Simulation summary

MnCo₂NiAl₄ (Pmmm, No. 47), Pmmm configuration by WC → magnetic moment 0.12 μB/atom
Ca₃ScCoO₆ (R3̄c, No. 167) by r2SCAN → magnetic moment 0.00 μB/atom
Ru₂Ga (P6₃/mmc, No. 194) by LDA → magnetic moment 0.28 μB/atom
bcc Fe, under biaxial strain of +3% in the (001) plane by PBEsol → magnetic moment 2.23 μB/atom [measured: unstrained Fe (bcc, Im-3m): saturation moment per atom 2.2 μB]
CoAg2Cu (P-6m2), -0.5% biaxial strain in the (0001) plane by PBE → magnetic moment 0.44 μB/atom
MnFeSe2 (P-3m1), -0.8% uniaxial strain along [0001] by PBE → magnetic moment 1.25 μB/atom
Cr₂ZrCN₂ (I4mm, No. 107), under biaxial strain of -1.2% in the (001) plane by r2SCAN → magnetic moment 0.87 μB/atom
HfTi₂VN₄ (P2/m, No. 10), with the lattice vectors of HfTi₂NbN₄ by PBE → magnetic moment 0.12 μB/atom
Fe3Ni5Zn2 (P4/mmm), +6.75% shear strain between [100] and [001] by PBE → magnetic moment 1.02 μB/atom
CuZnSn₂O₆ (R3, No. 146), under 16 GPa by PBE → magnetic moment 0.10 μB/atom
CaNi₅ (P6/mmm, No. 191) by LAK → magnetic moment 0.44 μB/atom
Ti3V2S2Se8 (P3m1) by r2SCAN → magnetic moment 0.14 μB/atom